Calculated properties

Zr8Rh2CuAg (space group Pmmm, no. 47), 1/1 SL by LDA -> density of states within about 0.4 eV of the Fermi level 0.689 states/eV per atom
Sc4Ir2CoNi (space group R-3m, no. 166), 1/1 SL by HSE06 -> density of states within about 0.4 eV of the Fermi level 0.450 states/eV per atom
Ti4CrMoCo2 (space group P4/mmm), 1 + 1 superlattice by HSE06 -> density of states within about 0.4 eV of the Fermi level 0.527 states/eV per atom, spin polarisation near the Fermi level -11.63 %, largest spin moment on one atom 2.956 μB
Ti2CuAl2 (space group I4mm, no. 107) by r²SCAN -> density of states within about 0.4 eV of the Fermi level 0.645 states/eV per atom